Computed values

the H adatom on I-precovered, Si-terminated CoSi2(111) (6.3 I/nm²) (supercell area of 1.12 nm²) was studied in rev-vdW-DF2 (remark: the layer rearranges into a lower form than its reference), where its nearest-neighbour H_ads–Co_surf distance equals 1.55 Å and its nearest-neighbour H_ads–Si_surf distance equals 1.81 Å.